Computed values

amorphous HfO2 with 6.7 F per nm², ligand transfer F* + Ga(CH3)3 → CH3* + GaF(CH3)2, which hands CH3 to a top Hf atom (originally bonded to 5 F and 1 O), 1.19 nm² cell | r²SCAN+rVV10 (remark: one patch of a glass that a learned potential made; the surface is metastable, as it has a lower form) | ZPE correction to E$_{ads}$ before reaction 0.09 eV | ZPE correction to the reaction energy (separated reactants → separated products) 0.00 eV
monoclinic ZrO$_2$(-111) fluorinated to 18.0 F nm⁻², etch step HCl(g) → Cl (on 1 Zr) + H (on 1 O), with the surface's Zr-F, Zr-F and Zr-F formed, and F-Zr, Zr-F and Zr-F parted (HCl splitting its H-Cl bond, starting over Zr and O), cell area 1.33 nm² | r²SCAN+rVV10 (remark: the surface is metastable, as it has a lower form) | ΔE$_{ZPE}$ of adsorption into the pre-reaction state 0.05 eV | change in zero-point energy from the separated reactants to the product 0.14 eV